formula	space group	system	functional	average DOS within approximately ±0.4 eV of the Fermi level [states/eV per atom]
Zr5N5O2	C2/m	neutral N vacancy (4-fold site), 36-atom cell	r2SCAN+D3(BJ)-ATM	0.154
ZrSnS2Te2	P-3m1, trigonal	-	r2SCAN+D3(BJ)	0.377